First-principles data

- USbS (P4/nmm, No. 129): PBEsol+SOC net magnetization 0.7 μB/atom
- Ga3As2Sb (P-4m2, No. 115): r2SCAN a-axis lattice constant 4.123 Å, cell parameter along the c axis 17.45 Å